Computed values

According to r²SCAN, hexagonal Pd₆LaAs₄ (space group P6̄m2, hexagonal) has a net moment of 0.00 μB per atom.
At the r²SCAN+rVV10 level, monoclinic NaSb (space group P2₁/c, monoclinic) shows a net moment of 0.00 μB per atom.